DFT results

[r²SCAN] Ti9MnGe7 (P3), close pair: d_min(Mn–Mn) = 2.659 angstrom
[HSE06] Mg11MnB4N12 (Cm), dopants close together: d_min(Mn–Mn) = 3.058 angstrom